First-principles data

[r²SCAN] Y5Ru2Au (I4/mcm): Re(ε) at 633 nm = -2.4, ε″(633 nm) = 24
[r²SCAN] Sc3Rh2Si4 (C2/m): Re(ε) at 633 nm = 3.0, ε″(633 nm) = 19
[r²SCAN] CaMg2Au4 (Immm): Re(ε) at 633 nm = -14, ε″(633 nm) = 12
[r²SCAN] Sr3Cu2Al7 (R-3m): Re(ε) at 633 nm = -6.9, ε″(633 nm) = 21